With ωB97X-D3(BJ), we obtain for gaseous SbH(NHMe)2⁻ (doublet, anion of: hydridobis(methylamido)antimony) (remark: the ion is at best metastable) a central atom–ligand distance d(Sb–H) of 1.722 Å, a central atom–ligand distance d(Sb–N) of 2.207 Å, a hydrogen–antimony–nitrogen angle of 82 deg and an angle between two Sb–N bonds of 148 deg.
With r²SCAN+rVV10, we obtain for the reaction Ni(OiPr)2* → Ni vacancy + Ni(OiPr)2(g) at a top Ni atom (originally bonded to 5 Cl) on NiCl₂ (10-14) (cell area 1.44 nm²) (remark: not checked against measurements) an energy change on desorption of the etch product of 3.55 eV.